Calculations on the gas-phase dissociative electron attachment e⁻ + LaCl3(SMe2) → LaCl2(SMe2)⁻ + Cl with PBE0-D3(BJ)//ωB97X-D3(BJ) (remark: not checked against measurements; a ground state's spin is unsure) yield a thermochemical threshold energy at 0 K of 4.58 eV. Calculations on an In atom (neighbours O at 2.09, 2.11, 2.11, 2.16 and 2.39 Å; nearest metal Zn at 3.13 Å; 3.92 Å from the defect) at interstitial H (charge +1; as a hydroxyl; nearest metals Zn at 2.3 Å, Ga at 2.4 Å, Zn at 2.4 Å, In at 2.6 Å and Zn at 2.7 Å) in melt-quenched amorphous InGaZnO₄ (quench rate 3 K/ps) with LAK on r2SCAN geometries (remark: such values missed their lab check, which had only other elements; a learned potential made the glass; the sign means little, as η is near 1) yield a quadrupole coupling C_Q of ¹¹⁵In of 244 MHz and a field-gradient asymmetry η of 0.99. Calculations on tetrakis(dimethylamido)hafnium adsorbed on a full inhibitor layer of acetic acid (bound by AcOH + OH* → C2H3O2* + H2O; 4.1 per nm²) on amorphous TiO2 with 4.1 OH per nm² (1.46 nm² cell) with r2SCAN+rVV10 (remark: not checked against measurements; one patch of a glass that a learned potential made) yield a molecular adsorption energy (negative if bound) of -0.95 eV. Calculations on Zn-Si co-doped wurtzite AlN with 16.7% Zn and 16.7% Si on the cation sites (single-domain (0001) epitaxial film, -1% biaxial strain, alloy modeled by one Al₃₂Zn₈Si₈N₄₈ SQS) with r2SCAN+rVV10 (remark: not checked against measurements) yield an elastic constant C11 of 405 GPa, an elastic constant C12 of 152 GPa, an elastic constant C13 of 109 GPa, an elastic constant C33 of 415 GPa and an elastic constant C44 of 107 GPa. With ωB97M-V//ωB97X-D3(BJ), we obtain for gaseous TaH2Cp2 a ground-state spin multiplicity of 2. With HSE06-D3(BJ)//r2SCAN+rVV10, we obtain for the reaction GaCH3(g) + H* → GaH(CH3)* (insertion in a surface bond) at a surface P atom on H-covered GaP(001)-2×2 (dimers with one H each, 1.18 nm² simulation cell) (remark: not checked against measurements) an adsorption energy before reaction (negative if bound) of -0.93 eV and a reaction energy (from the separated reactants to the product) of -1.80 eV. With transition-state theory on rev-vdW-DF2//r2SCAN+rVV10, we obtain for MoCl5 adsorbed on a full inhibitor layer of ethanethiol (bound by EtSH → C2H5S* + ½ H2; 6.1 per nm²), less one molecule per cell, on clean W(110) (1.48 nm² supercell, gas pressure 10 Pa) (remark: not checked against measurements; the inhibitors move aside, over an unknown barrier; with estimated vibrations) a log10 of the equilibrium fractional coverage by the intact molecule, ignoring reactions (400 °C) of 0.0. Calculations on tricarbonyl(trimethylenemethane)ruthenium adsorbed on a full inhibitor layer of trimethoxy(propyl)silane (bound by Si(nPr)(OMe)3 + H* → SiC5H13O2* + CH4O; 2.3 per nm²), less one molecule per cell, on hydroxylated monoclinic ZrO2(-111), with 4.5 bridging OH per nm² (1.33 nm² cell) with transition-state theory on ωB97M-V//r2SCAN+rVV10 (remark: not checked against measurements; with estimated vibrations) yield a Arrhenius activation energy of molecular desorption (250 °C) of 1.16 eV, a log10 of the rate constant of molecular desorption in s⁻¹ (150 °C) of 3.0, a log10 of the rate constant of molecular desorption in s⁻¹ (250 °C) of 5.7 and a log10 of the rate constant of molecular desorption in s⁻¹ (350 °C) of 7.4. Calculations on the gas-phase ion-pair formation e⁻ + GeMe(OH)3 → Ge(OH)3⁻ + CH3⁺ + e⁻ with ωB97M-V//ωB97X-D3(BJ) (remark: not checked against measurements) yield a thermochemical threshold energy at 0 K of 10.67 eV. Calculations on Ru on Al's site in wurtzite AlN (space group P63mc) (net spin 2 μB at charge -1 and 3 μB at charge -2) with HISS (remark: the spin is unsure; this method missed its lab check) yield a transition level above valence band (-1/-2) of 4.74 eV and a transition level below conduction band (-1/-2) of 1.88 eV. With ωB97M-V//ωB97X-D3(BJ), we obtain for the gas-phase dissociation V(O)H3 → V(O)H2 + H (remark: not checked against measurements) a bond dissociation energy at 0 K of 2.03 eV. With transition-state theory on rev-vdW-DF2//r2SCAN+rVV10, we obtain for the reaction N-H* + Hf(OiPr)4 → N-Hf(OiPr)3* + iPrOH (Hf(OiPr)4 = tetraisopropoxohafnium) at a full inhibitor layer of acetylacetone (enol) (bound by Hacac + NH2* → C5H7O2* + NH3; 3.4 per nm²), less one molecule per cell, on amorphous Si3N4 with 4.3 NH2 and 4.3 NH per nm² (1.16 nm² cell, gas at 10 Pa) (remark: not checked against measurements; from a constrained structure, not a true saddle; its edge-sharing tetrahedra may be unusually reactive; one patch of a glass that a learned potential made; the slab has a lower form; with estimated vibrations) a log10 of the reaction probability per collision (250 °C) of -27.9.